Computed values

Task: estimate the r²SCAN+rVV10 result for La8Sb3PTe4 in R-3m, No. 166.
Answer: shortest La–P distance 3.05 Å, shortest La–Sb distance 3.19 Å and shortest La–Te distance 3.26 Å

Task: estimate the r²SCAN result for VO2F (vanadium dioxyfluoride) in P1, No. 1.
Answer: electron density-of-states effective mass 7.3 m_0, electron effective density of states (Nc) at room temperature 4.9e+20 per cm³, energy separation to the next conduction band 0.22 eV, valence-band hole effective mass 7.9 m_0, hole density-of-states effective mass 10 m_0 and valence-band effective DOS at room temperature 8.1e+20 per cm³

Task: estimate the r²SCAN result for Gd3(BO3)2F3 in C2/c, No. 15.
Answer: effective hole mass along the crystallographic c axis 3.7 m_0 and hole mass along the b-axis 10 m_0

Q: What does r²SCAN give for CaLa5Mg6 in Cmmm, No. 65?
A: The bulk modulus is 31 GPa.

Q: What does r²SCAN with spin–orbit coupling give for Rb2CaPuO6 in Fm-3m, No. 225?
A: The valence-band spin splitting is 0.00 meV, the valence-band spin-splitting constant is 0.00 eV Å, the conduction band spin-splitting energy is 0.00 meV and the linear spin-splitting coefficient of the conduction band is 0.00 eV Å.

Task: estimate the r²SCAN+rVV10 result for AgS2 in C2/m, No. 12.
Answer: computed direct band gap 0.76 eV

Task: estimate the r²SCAN+U+rVV10 shifted to the HSE06 gap result for K3NaFeCl6 in C2/c, No. 15.
Answer: direct absorption edge (α = 1 μm⁻¹) 5.25 eV, computed absorption threshold measured from the band-gap energy 1.33 eV, direct absorption edge (α = 10 μm⁻¹) 5.53 eV, direct absorption coefficient at 589 nm 0.00 per μm and photovoltaic efficiency limit of a 0.5 μm film from direct optical transitions 0.0 %

Task: estimate the r²SCAN result for Y2Mo3O12 in C2/c.
Answer: electron band mass 3.30 m_0

Task: estimate the r²SCAN result for Ir2TiSn in I4/mmm.
Answer: DOS at EF with SOC 0.14 per eV per atom

Task: estimate the r²SCAN result for CaW2B6 in Immm, No. 71.
Answer: reflectance at a wavelength of 450 nm 41 %, reflectance at a wavelength of 550 nm 45 %, reflectance at a wavelength of 633 nm 46 % and reflectance at a wavelength of 650 nm 47 %

Task: estimate the r²SCAN+U result for Sr10CoFe4Mo5O30 in P-1, No. 2.
Answer: shortest Mo–O distance 1.89 Å, shortest Fe–O distance 2.04 Å, shortest Co–O distance 2.06 Å and shortest Sr–O distance 2.57 Å

Q: What does r²SCAN give for Ho5Ni2Bi in I4/mcm?
A: The Bi quadrupolar coupling constant CQ (absolute value) is 17.1 MHz and the highest pure quadrupole resonance frequency of bismuth is 2.85 MHz.

Task: estimate the r²SCAN result for Li7Sn3 in P21/m, No. 11.
Answer: stiffness coefficient c44 11.9 GPa, stiffness coefficient c55 40.2 GPa, stiffness coefficient c66 38.8 GPa, stiffness coefficient c15 -17.1 GPa, stiffness coefficient c25 8.1 GPa and stiffness coefficient c35 8.1 GPa

Task: estimate the r²SCAN result for W2Rh5Pt5 in C2/m, No. 12.
Answer: imaginary dielectric function ε2 (interband only) at 0.5 eV 145, imaginary dielectric function ε2 (interband only) at 0.75 eV 88, imaginary dielectric function ε2 (interband only) at 1 eV 69, imaginary dielectric function ε2 (interband only) at 1.25 eV 65, imaginary dielectric function ε2 (interband only) at 1.5 eV 56 and imaginary dielectric function ε2 (interband only) at 2 eV 47

Task: estimate the r²SCAN result for ScB4 in P4/mbm, No. 127.
Answer: reflectance at a wavelength of 450 nm 35 %, reflectance at a wavelength of 550 nm 42 %, reflectance at a wavelength of 633 nm 37 % and reflectance at a wavelength of 650 nm 38 %

Q: What does r²SCAN give for SrAg4Ga in Cmmm, No. 65?
A: The shear modulus is 27.0 GPa, the Young's modulus of elasticity is 71.7 GPa, the Poisson's ratio (μ) is 0.33, the mass density is 7.75 g cm⁻³, the K is 69.4 GPa and the universal elastic anisotropy index is 0.15.

Q: What does HSE06 give for K2Li4SbAs in Pmm2, No. 25?
A: The computed band-gap energy is 1.30 eV.

Q: What does r²SCAN+rVV10 give for Ca2ZnSb2 in Ibam, No. 72?
A: The Bader partial charge averaged over Ca sites is 1.42 e, the Bader partial charge averaged over Zn sites is 0.10 e and the Bader partial charge averaged over Sb sites is -1.47 e.

Q: What does r²SCAN give for Sc2RhSi3 in P63/mmc, No. 194?
A: The bulk modulus is 124 GPa.

Task: estimate the r²SCAN result for the 193Ir Mössbauer effect in Ti4Ir7Si6 in Im-3m, No. 229.
Answer: ⟨δ⟩ relative to Ir metal 0.15 mm/s

Q: What does r²SCAN+U give for Li2FeGaO4 in P2/m, No. 10?
A: The average on-site plus induced spin moment μs per Fe is 5 Bohr magnetons.

Q: What does r²SCAN give for Ca2Ag2F7 in C2/m, No. 12?
A: The local magnetic moment on Ag is 0.29 Bohr magnetons.

Task: estimate the r²SCAN+rVV10 result for NaAuThSe3 in Cmcm, No. 63.
Answer: V/N 25.7 A^3/atom

Task: estimate the r²SCAN result for MgZr4S8 in C2/m.
Answer: formation enthalpy -1.79 eV/atom